DFT-PBEsol gives hexagonal Nb2AlN (P63/mmc, no. 194) a density of states within about 0.2 eV of the Fermi level of 0.286 states/eV per atom, a shear modulus (Hill average) of 118.5 GPa, a Young's modulus (Hill average) of 298.4 GPa, an elastic constant C11 of 331.1 GPa, an elastic constant C12 of 136.4 GPa and an elastic constant C13 of 143.1 GPa. DFT-PBEsol predicts that tetragonal TaFe6Ga (P4/mmm, no. 123) has a density of states within about 0.2 eV of the Fermi level of 0.754 states/eV per atom, a spin polarisation near the Fermi level of -46.18 %, a largest spin moment on one atom of 2.087 μB, a magnetocrystalline anisotropy (positive for an easy axis) of 0.038 meV/atom, a magnetocrystalline anisotropy per volume (positive for an easy axis) of 0.502 MJ/m³ and an orbital moment of the most magnetic element of 0.071 μB. AM05 gives Co3Pt2 (P-3m1) (+0.75% biaxial strain in the (0001) plane) a density of states within about 0.2 eV of the Fermi level of 1.024 states/eV per atom, a spin polarisation near the Fermi level of -39.11 % and a largest spin moment on one atom of 1.833 μB. DFT-PBEsol gives hexagonal Ti4CrAlN2 (P-6m2, no. 187) a density of states within about 0.2 eV of the Fermi level of 0.672 states/eV per atom, a spin polarisation near the Fermi level of -2.09 % and a largest spin moment on one atom of 2.194 μB. DFT-HSE06 gives hexagonal Ta2MoS4Se2 (P-6m2, no. 187) (-3% isotropic strain within the (0001) plane) a density of states within about 0.2 eV of the Fermi level of 0.362 states/eV per atom. BEEF-vdW gives rhombohedral MgLa2FeS6 (R-3, no. 148) a density of states within about 0.2 eV of the Fermi level of 0.617 states/eV per atom, a spin polarisation near the Fermi level of -77.11 % and a largest spin moment on one atom of 1.552 μB. DFT (LDA) predicts that hexagonal IrNi3Si2 (P-6m2, no. 187) has a density of states within about 0.2 eV of the Fermi level of 0.556 states/eV per atom. DFT-PBEsol predicts that tetragonal SrPt2SbGe (P4/nmm, no. 129) has a density of states within about 0.2 eV of the Fermi level of 0.464 states/eV per atom. MS-PBEl predicts that tetragonal Fe2TlS2 (I4/mmm, no. 139) has a density of states within about 0.2 eV of the Fermi level of 0.363 states/eV per atom. DFT (LDA) predicts that tetragonal ScCr4C4 (I4/m, no. 87) has a density of states within about 0.2 eV of the Fermi level of 0.792 states/eV per atom. r2SCAN+rVV10 gives ZrMnTe4 (P-3m1) (on the lattice of TiMnTe4) a density of states within about 0.2 eV of the Fermi level of 0.422 states/eV per atom, a spin polarisation near the Fermi level of 51.39 % and a largest spin moment on one atom of 3.533 μB. DFT-PBEsol predicts that rhombohedral Sc2AlSe (R3m, no. 160) has a density of states within about 0.2 eV of the Fermi level of 0.652 states/eV per atom and a mean Fermi velocity of 3.171 10⁵ m/s. DFT (LDA) gives cubic Cu7Ag (Fm-3m, no. 225) a density of states within about 0.2 eV of the Fermi level of 0.304 states/eV per atom. OFR2 predicts that FePtNi4 (Cmmm) has a density of states within about 0.2 eV of the Fermi level of 0.930 states/eV per atom, a spin polarisation near the Fermi level of -65.62 % and a largest spin moment on one atom of 3.032 μB. rev-vdW-DF2 predicts that ScInSeTe2 (R-3m) has a density of states within about 0.2 eV of the Fermi level of 0.235 states/eV per atom. DFT-r2SCAN predicts that Fe8Ag (I4/mmm) (-2.4% biaxial strain in the (001) plane) has a density of states within about 0.2 eV of the Fermi level of 0.610 states/eV per atom, a spin polarisation near the Fermi level of -58.70 % and a largest spin moment on one atom of 2.736 μB. rVV10 gives monoclinic NbMo2Te6 (C2/m, no. 12) (remark: doubtful) a density of states within about 0.2 eV of the Fermi level of 0.354 states/eV per atom. DFT-HSE06 gives trigonal V4FeAl2O (P-3m1, no. 164) a density of states within about 0.2 eV of the Fermi level of 0.272 states/eV per atom. r2SCAN+D3(BJ)+SOC predicts that monoclinic Y3Ru2Zn4 (C2/m, no. 12) (biaxially strained by +3% in the (001) plane, cell otherwise fixed) has a density of states within about 0.2 eV of the Fermi level of 0.620 states/eV per atom. BEEF-vdW predicts that rhombohedral Fe4CoSi2 (R-3m, no. 166) has a density of states within about 0.2 eV of the Fermi level of 0.470 states/eV per atom, a spin polarisation near the Fermi level of 5.04 % and a largest spin moment on one atom of 2.291 μB. LAK predicts that monoclinic Rh3Ni4 (C2/m, no. 12) has a density of states within about 0.2 eV of the Fermi level of 1.630 states/eV per atom. DFT-HSE06 predicts that orthorhombic Lu3ZrAs4 (Cmmm, no. 65) (in the Y3ZrAs4 lattice) has a density of states within about 0.2 eV of the Fermi level of 0.216 states/eV per atom. DFT-PBEsol predicts that ErAgSi (P-62m) has a density of states within about 0.2 eV of the Fermi level of 2.519 states/eV per atom, a spin polarisation near the Fermi level of -86.20 % and a largest spin moment on one atom of 2.570 μB. DFT-HSE06 gives orthorhombic Au2CuIn (Pmmn, no. 59) a density of states within about 0.2 eV of the Fermi level of 0.272 states/eV per atom.